In$_3$PS$_3$ (P3m1) / r2SCAN+rVV10 / magnetic moment 0.0 Bohr magnetons per atom
Tl2ThTe3 (C2/m) / HSE06 / computed band gap 1.9 eV
silver gallium molybdenum oxide Ag$_8$Ga$_7$MoO$_{16}$ (R$\bar{3}$m) / HSE06 / computed band gap 0.7 eV
hafnium zirconium nitride HfZr$_2$N$_4$ (Cmcm), Ag in an interstitial position / r²SCAN / relaxation volume Ω$_{rel}$ of an interstitial silver atom 16.2 Å^3 / change in total magnetic moment of the cell on adding one Ag atom 0.00 Bohr magnetons
Ta$_6$MnAl$_6$ intermetallic (R$\bar{3}$m), (02$\bar{2}$1) slab / r²SCAN / surface energy γ 2.2 J/m2
palladium germanide Pd$_5$Ge$_2$ (C2/c) / r²SCAN / density 10.45 g/cm³ / decomposition energy ΔE$_d$ (compound minus competing phases) 49 meV/atom / cohesive energy E$_c$ 4.46 eV per atom / electronic density of states at the Fermi level N(E$_F$) 0.30 per eV per atom
ordered Cd$_{0.5}$Zn$_{0.5}$GeP$_2$ (I$\bar{4}$), Bi on the Ge site / r2SCAN, against HSE06's band edges / donor level below the CBM 1.00 eV / acceptor level above the VBM 1.38 eV / distance of the deepest charge transition level from the closer band edge 0.84 eV
scandium sulfide Sc$_3$S (Cmcm) / r²SCAN / density 3.47 g/cm³ / decomposition energy ΔE$_d$ (compound minus competing phases) 71 meV/atom / cohesive energy E$_c$ 4.75 eV per atom / electronic density of states at the Fermi level N(E$_F$) 0.71 per eV per atom